KLiZnSe2 (I-4m2) by SOGGA → bulk modulus 29 GPa
MgCdGe₂P₄ (I4̄) by PET-MAD-S 1.6 (machine-learned potential) → bulk modulus 68 GPa
ScSbSe (P4/nmm) by HSE → bulk modulus 57 GPa
intermetallic CaMn₂Sn₂ (I4/mmm) by HSE → bulk modulus 49 GPa
intermetallic Ca₃ZnAl₃Ga₂ (P6̄2m) by SevenNet-0 (machine-learned potential) → bulk modulus 49 GPa
cesium barium antimonide CsBaSb (P4/nmm) by PET-OMat-S+D3(BJ) (machine-learned potential) → bulk modulus 15 GPa
intermetallic Ta₁₀MoW (P1̄) by r²SCAN → bulk modulus 214 GPa
Sr₂Au₂AsPO₈ (Amm2) by MACE-MPA-0 (machine-learned potential) → bulk modulus 87 GPa
Ca₄Mg₂SSe₅ (C2/m) by GGA-PBEsol → bulk modulus 56 GPa
InAl₂SeS₂ (C2/m) by PET-OMat-S+D3(BJ) (machine-learned potential) → bulk modulus 25 GPa
RbLi2F3 (I4/mmm) by HSE → bulk modulus 48 GPa
LiBaSrO₆I (R3) by r²SCAN (remark: doubtful: the cell is unstable against strain in DFT) → bulk modulus 92 GPa
CaB2Se4 (Cccm) by GGA-PBEsol → bulk modulus 44 GPa
gold cobalt sulfide AuCoS₂ (R3̄m) by r²SCAN → bulk modulus 117 GPa
Sr3BiO (Pm-3m) by GGA-PBEsol → bulk modulus 42 GPa
intermetallic Nb₆SnIr (Pm3̄) by DFT-LDA → bulk modulus 214 GPa
intermetallic ScNiMg (P6̄2m) by GGA-PBEsol → bulk modulus 84 GPa
intermetallic Nb₂MoRu (Fm3̄m) by r²SCAN → bulk modulus 242 GPa
Mg₃Cd₃S₅Se (P3m1) by PET-OMAD-S (machine-learned potential) → bulk modulus 56 GPa
Bi₃SbTe₄I₄ (P3m1) by rVV10 → bulk modulus 24 GPa
CsRhTe2 (R-3m) by PET-MAD-S 1.6 (machine-learned potential) → bulk modulus 40 GPa
Na₃TaSeS₃ (Cm) by HSE → bulk modulus 23 GPa
intermetallic BaCd₂AgZn (I4mm) by GGA-PBEsol → bulk modulus 48 GPa
Pd8Zn (I4/mmm) by GFN1-xTB (tight binding) → bulk modulus 121 GPa
Sc₂Ge₂Te₇ (C2/m) by GGA-PBEsol → bulk modulus 28 GPa
Zn₄Hg₂Se₄TeS (Cm) by GGA-PBEsol → bulk modulus 56 GPa
In₅P₂AsSb₂ (I4̄m2) by GAM → bulk modulus 40 GPa
L10 TaIr by SevenNet-l3i5 (machine-learned potential) → bulk modulus 287 GPa
intermetallic LaYAgAl (P4mm) by PET-MAD-S 1.6 (machine-learned potential) → bulk modulus 54 GPa
CuCoS2 (P21/m) by GGA-PBEsol → bulk modulus 118 GPa
intermetallic LaAuCu₄ (F4̄3m) by GGA-PBEsol → bulk modulus 123 GPa
Zn8Se5Te3 (P3m1) by Stillinger-Weber (force field) → bulk modulus 76 GPa